Simulation summary

BaUPO2 (space group Cmcm) / HSE06 / sizes of the largest moments within atomic spheres (U) 0.81 μB
SrAgAuZn2 (space group Imm2) / r2SCAN / nearest neighbours (Au–Zn) 2.56 Å / nearest neighbours (Ag–Zn) 2.57 Å / nearest neighbours (Zn–Zn) 2.64 Å / nearest neighbours (Sr–Au) 3.28 Å
ordered AgSe0.5S0.5 (space group Cm) / r2SCAN / mean Bader charge (Ag) 0.48 e / mean Bader charge (Se) -0.36 e / mean Bader charge (S) -0.59 e
ZnCoO3 (space group P-1) / r2SCAN+U / elastic constant (C45) 0.7 GPa / elastic constant (C46) -10.2 GPa / elastic constant (C56) -13.5 GPa
MnPd6Sb (space group P4/mmm) / r2SCAN / density 10.9 g/cm³
EuAl2Si2O8 (space group P-3) / r2SCAN / nearest neighbours (Si–O) 1.59 Å / nearest neighbours (Al–O) 1.70 Å / nearest neighbours (Eu–O) 2.60 Å
Zr5Rh4Pd (space group P4/mmm) / r2SCAN / reflectance (450 nm) 32 % / reflectance (550 nm) 41 % / reflectance (633 nm) 56 % / reflectance (650 nm) 59 %
Cr2Pt8P (space group P4/mmm) / r2SCAN / resistivity times mean free path along worst axis 19.7 ×10⁻¹⁶ Ω m² / spin polarisation of current 25 %